Calculated properties

Formula & Case & Method & Distance from the Ga atom to its nearest neighbour, Se (charge 0) [Å] & Displacement of the Ga atom from the lattice site (charge 0) [Å] \\
\hline
α-Bi2Se3 & gallium dopant on a bismuth site & DD-RSH-CAM & 2.46 & 0.54 \\